Simulation summary

clean m-HfO2(-111), surface Hf atom (bonded to H and 6 O; 0.9 Å below the adsorbate-free surface's top heavy atom) beside intact adsorbed SiH(NMe2)3, at a coverage of 0.76/nm²
functional: r2SCAN+rVV10
r(Hf-H): 1.98 Å
shortest Hf-O bond distance: 2.00 Å
longest Hf-O bond distance: 2.34 Å